{"formula": "alpha-Al2O3", "case": "defect pair of Zn substituting for Al and Hf substituting for Al, charge -1, spin 1/2, about C1 symmetry, nucleus: Al with 6 O at 1.78 to 2.01 Å, 3.63 Å from the atom with the most spin", "xc": "PBEsol on HSE06 geometries", "²⁷Al nuclear quadrupole coupling constant (NQCC) [MHz]": -6.36, "spin-up minus spin-down electron count in the atom's Voronoi cell [electrons]": 0.009}
{"formula": "β-Ga2O3 (space group C2/m) doped with 1.6×10²¹ cm⁻³ Re (4.17% substitution on the Ga sublattice)", "case": "periodic array of neutral dopants, site beside 6 O, at the undoped r2SCAN lattice, site symmetry m, no spin-orbit coupling", "xc": "LAK on r2SCAN geometries", "remark": "the same calculation in HSE06 missed its lab check; dopant states pin the Fermi level, so the carrier count is an estimate", "electron optical effective mass along a from the rigid bands of the pristine host at equal carrier density [mₑ]": 0.352, "optical (conductivity) effective mass of electrons in the b direction (undoped host, RBA, same carrier density) [mₑ]": 0.350, "electron optical effective mass perpendicular to both a and b from the rigid bands of the pristine host at equal carrier density [mₑ]": 0.341}
{"formula": "a single Sb adatom on Au(111)", "xc": "RPBE", "remark": "the same calculation in r2SCAN+rVV10 missed its lab check on barriers", "ΔE_hop, easy direction [eV]": 0.184}
{"formula": "amorphous In-Zn-O with In:Zn = 1:3", "case": "Zn atom (bonded to 4 O; 3.25 Å from the defect) at an O vacancy holding one H (charge -1; as H on metal; the missing O was bonded to 1 In and 3 Zn; nearest metals In at 1.5 Å, Zn at 1.8 Å, Zn at 1.9 Å, Zn at 2.2 Å and In at 3.3 Å)", "xc": "HSE06 on r2SCAN geometries", "remark": "such values missed their lab check; a learned potential made the glass; it may ionize in a larger cell; metals trap two of the electrons, and in HSE06 such forms are almost never as stable as charge +1; the sign means little, as η is near 1", "⁶⁷Zn quadrupolar coupling constant C_Q [MHz]": -23.3}
{"formula": "wurtzite AlN", "sg": "P6_3mc", "case": "defect pair of Ti substituting for Al and Ca substituting for Al, charge 0, atom: Ca with 4 N at 2.19 to 2.23 Å, part of the defect", "xc": "HSE06 ΔSCF on r2SCAN geometries", "remark": "such values missed their lab check, which had only other elements", "Ca 2p core-level shift with respect to Ca_Al in the -1 charge state [eV]": 0.69}
{"formula": "amorphous Si2N2O with NH2, OH and NH surface densities of 1.7, 3.4 and 3.4 nm⁻², respectively", "case": "etch step (*N)(*O)2Si(NH2) + HCl(g) → (*O)2SiCl(NH2) + *NH (HCl breaking the Si-N back bond), at the Si that starts bonded to O at 1.63, O at 1.64, N at 1.71 and N at 1.72 Å, whose 1.72 Å bond breaks, 1.18 nm² cell", "xc": "rev-vdW-DF2//r2SCAN+rVV10", "remark": "not checked against measurements; one patch of a glass that a learned potential made; one site of one small amorphous model; the surface is metastable, as it has a lower form", "ΔEr for the best of the sites examined (separated reactants to product) [eV]": 0.02}
{"formula": "ZrN", "sg": "Fm-3m", "case": "Re migration by the interstitial mechanism", "xc": "DFT-r2SCAN", "Bader charge on Re at the saddle point [e]": -0.27, "magnetic moment of Re at the transition state [μB]": 0, "relaxation volume ΔV_rel at the transition state [Å³]": 27.5, "minimum Re-N distance at the transition state [Å]": 2.04, "minimum Re-Zr distance at the transition state [Å]": 2.26}
{"formula": "hydrolysis of the Ti–O bond in the TiO2 cluster model Ti(OH)3-OTi(OH)3 by H2O in aqueous solution", "case": "3 further explicit waters, in pure water, hydrolysis", "xc": "LC-ωPBE-D3(BJ)/SMD//B3LYP-D4", "remark": "this method missed its lab check; the change with temperature is unreliable; the metal has fewer neighbors than in many solids, so may react far more easily than its film; the metal may hold too few waters; ωB97M-V's barriers on metals are below measured ones; forms with a further bridge, which can be much lower, were left out", "log₁₀(k_TST/s⁻¹) per bond (pure H₂O, 80 °C)": 5.3, "log₁₀(k_TST/s⁻¹) per bond (pure H₂O, 160 °C)": 4.7}
{"formula": "amorphous In-Zn-O with In:Zn = 2:1", "case": "O atom (neighbours Zn at 1.90 Å (which has 4 O), In at 2.10 Å (5 O), In at 2.15 Å (6 O)), defect-free, quenched sample 2, 1 eV broadening, energy scale calibrated to ZnO's measured peak", "xc": "LAK with a full core hole on r2SCAN geometries", "remark": "not checked against measurements; a learned potential made the glass", "X-ray absorption cross-section σ at O K-edge peak 1 of 2 [Mb]": 1.05, "maximum cross-section σ_max of O K-edge absorption peak 2 of 2 [Mb]": 0.70}
{"formula": "H2O2 + Ge(OH)(OGeOH) → Ge(OH)(OOH) + Ge(OH)2 (in water)", "case": "undissociated molecules at 1 mol/L in pure water, no explicit solvent", "xc": "ωB97M-V/SMD//B3LYP-D4", "remark": "checked against only a few measurements", "reaction Gibbs energy ΔrG at 25 °C [kJ/mol]": 3.7, "ΔrE (electronic) [kJ/mol]": 6.3}
{"formula": "trigonal YOF", "case": "Ir substituting for Y", "xc": "DFT-r2SCAN", "net atomic charge of Ir from Bader analysis, defect charge state +4 [e]": 2.44, "net atomic charge of Ir from Bader analysis, defect charge state +3 [e]": 2.26, "net atomic charge of Ir from Bader analysis, defect charge state +2 [e]": 2.01, "net atomic charge of Ir from Bader analysis, defect charge state +1 [e]": 1.77, "net atomic charge of Ir from Bader analysis, defect charge state 0 [e]": 1.31, "net atomic charge of Ir from Bader analysis, defect charge state -1 [e]": 0.92}
{"formula": "polar orthorhombic (Pca21) HfO2 with Y on 6.25% of the cation sites and Ta on 6.25% of the cation sites", "case": "(001) film at +2% biaxial strain, one quasi-random Hf28Y2Ta2O64 cell, uniform polarization reversal with oxygen crossing the cation planes, through Pbcm", "xc": "DFT-PBEsol", "remark": "the same calculation in r2SCAN+rVV10 missed its lab check; real films switch at far lower fields", "Ec,int from the path's maximum slope, forward direction [MV/cm]": 17.0, "homogeneous-switching coercive field from the path's steepest slope, backward [MV/cm]": 17.3}
{"formula": "the reaction CH3CHCHC* → CH2CHCHC* + H* on Al/Ru-terminated RuAl(110)", "xc": "rev-vdW-DF2", "remark": "not checked against measurements", "reaction energy for separately adsorbed reactants and products [eV]": -0.11}
{"formula": "amorphous Zn2SiO4", "case": "reaction Zn-O + NH3 → Zn-NH2 + H-O of one molecule with one Zn-O bond, at one 1.98 Å bond picked as typical, with the attacked Zn bonded to 4 O, and the leaving O to 1 Si and 2 Zn at angles of 100° and 121° to the bond", "xc": "PBE0-D3(BJ) on r2SCAN+rVV10 geometries", "remark": "a learned potential made the glass; the attacked bond doesn't fully break", "calculated electronic gap of the cell at k = 0 in the transition state (TS) [eV]": 4.31, "calculated band gap Eg of the simulation cell (Γ point, product) [eV]": 4.14}
{"formula": "the reaction Rh(CH2CHCH2)(CO)2* → Rh(CH2CHCH2)(CO)* + CO* on Al/Rh-terminated RhAl(110) precovered with 2.0 CH3CH(CH2)CH3 per nm²", "case": "1.01 nm² cell", "xc": "harmonic transition-state theory on optB88-vdW//rev-vdW-DF2", "remark": "the same calculation in rev-vdW-DF2 missed its lab check on clean surfaces' barriers; the layer rearranges into a higher form than its reference, and a lower one may exist; may be too fast, as any rise to the separated fragments isn't counted", "log10 of the forward rate coefficient in s⁻¹ at 200 °C": 10.7, "log10 of the forward rate coefficient in s⁻¹ at 300 °C": 11.2, "log10 of the forward rate coefficient in s⁻¹ at 400 °C": 11.6, "log10 of the reactive sticking probability at 300 °C, assuming no blocking by the layer": 0.0}
{"formula": "H-terminated Si0.5Ge0.5(100)-(2×1) with one H per dimer atom", "case": "etch step (*Si)2(*SiH)Ge(OH) + H2O(g) + H2O(g) → (*Si)2Ge(OH)2 + *SiH2 + H2O(g) (H2O breaking the Ge-Si dimer bond, with a second H2O as the proton's relay), at the Ge that starts bonded to O at 1.81, Si at 2.40, Si at 2.41 and Si at 2.46 Å, whose 2.46 Å bond breaks, 1.22 nm² cell", "xc": "rev-vdW-DF2//r2SCAN+rVV10", "remark": "not checked against measurements; one random arrangement of the alloy", "total adsorption energy of the two co-adsorbed reactants (negative for exothermic adsorption) [eV]": -0.90, "ΣE(isolated products) − ΣE(isolated reactants) [eV]": -0.26, "reaction energy ΔEr (free reactants to adsorbed products, desorption excluded) [eV]": -0.55, "desorption energy E_des of the volatile product [eV]": 0.29}
{"formula": "HfO2 on Si(001)", "case": "Si dangling bond (backed by three Si) with N in place of the Si (charge 0; 1.0 Å into the Si from the interface; nearest its centre are N at 0.0 Å, Si at 1.8 Å and Si at 1.8 Å) in a stack", "xc": "PBEsol on HSE06 geometries", "remark": "atoms' shifts narrowly missed their lab check; one small model of the interface", "defect-induced ΔEB(Si 2p) (initial state, one atom 1.8 Å from the defect center, lower of 2 distinct values there) [eV]": 0.78, "defect-induced Si 2p XPS binding energy shift in the initial-state approximation for the one atom of the higher-valued of 2 types located 1.8 Å from the center of the defect [eV]": 0.86, "defect-induced initial-state Si 2p CLS of a single atom at 1.9 Å from the centre of the defect [eV]": 0.58, "defect-induced initial-state O 1s CLS of a single atom at 3.0 Å from the centre of the defect [eV]": 0.09, "defect-induced initial-state Si 2p CLS of a single atom at 3.1 Å from the centre of the defect [eV]": -0.16, "defect-induced initial-state Si 2p CLS of a single atom at 3.2 Å from the centre of the defect [eV]": -0.12}
{"formula": "Ge interstitial in a-Zr2Al2O7", "case": "charge +2, mean over cells' lowest sites", "xc": "DFT-r2SCAN", "remark": "this method missed its lab check; a learned potential made the glass", "distance from Ge to its nearest neighbor [Å]": 1.90}
{"formula": "diamond(100)-(2×1), with one H on each dimer atom", "case": "etch step (*C)2(*CH)CH + H2O(g) → (*C)2CH(OH) + *CH2 (H2O breaking the C-C dimer bond), 1.01 nm² cell", "xc": "r2SCAN+rVV10", "remark": "this method missed its lab check on barriers; the saddle may be that of another motion", "activation barrier relative to the adsorbed reactants [eV]": 3.48, "ETS (relative to separated reactants) [eV]": 3.32, "ΔE‡_rev [eV]": 1.72, "overall activation barrier ΔE‡ (largest uphill difference between any state and a subsequent one) [eV]": 3.48}
{"formula": "Lu2Ni2In", "sg": "Cmmm", "case": "with the a axis shorter than b", "xc": "RPBE", "remark": "not checked against measurements", "ρλ along the a axis at constant λ [×10⁻¹⁶ Ω m²]": 10.1, "ρλ along the b axis at constant λ [×10⁻¹⁶ Ω m²]": 26.9, "c-axis ρ₀λ figure of merit in the constant-mean-free-path approximation [×10⁻¹⁶ Ω m²]": 11.8, "(ρ₀λ)_avg, average over transport directions, constant mean free path [×10⁻¹⁶ Ω m²]": 13.6}
{"formula": "antipolar orthorhombic (Pbca) HfO2 with Ba on 3.12% of the cation sites and Ta on 6.25% of the cation sites", "case": "stress-free, one quasi-random Hf29Ta2BaO64 cell", "xc": "r2SCAN+rVV10", "remark": "not checked against measurements", "smallest pseudocubic lattice constant [Å]": 5.008, "intermediate axis length of the pseudocubic unit cell [Å]": 5.068, "longest pseudocubic lattice parameter [Å]": 5.235}
{"formula": "TaN", "sg": "P-6m2", "case": "interstitial Br atom, Br takes a site of N and pushes that atom out, under 1 bar of Br2, if no compound forms", "xc": "DFT-r2SCAN", "remark": "not checked against measurements; the small cell strains the interstitial, raising its energy", "log10 of the bromine solubility (atoms per host atom) at 100 °C": -164.7, "log10 of the bromine solubility (atoms per host atom) at 400 °C": -93.5, "log10 of the bromine solubility (atoms per host atom) at 800 °C": -60.5}
{"formula": "orthorhombic SrBi2Ta2O9", "sg": "Cmc2_1", "case": "interstitial Cr atom, in the growth that favours it most, with chemical potentials relative to the elements of -2.76 eV for Cr", "xc": "r2SCAN with HSE06 band edges", "remark": "a lower state may be missing; an unsure finite-size correction; not checked against measurements", "formation energy E_f of the defect with charge +6 for a Fermi level at the top of the valence band [eV]": -10.28}
{"formula": "clean β-Ga2O3(010) slab", "case": "surface Ga atom (bonded to H and 3 O; 0.1 Å above the adsorbate-free surface's top heavy atom) beside reacted SiH4 (split into SiH3 (on O) and H (on Ga)), coverage 0.73 per nm²", "xc": "HSE06 ΔSCF on r2SCAN+rVV10 geometries", "remark": "its lab check passed, but had no case like this; the surface is metastable, as it has a lower form; its calibration, in a metal, may not carry over; other products may be lower", "binding energy Eb of the gallium 2p3/2 level with respect to the vacuum level of the surface without adsorbates (calibrated to one measured line) [eV]": 1123.19}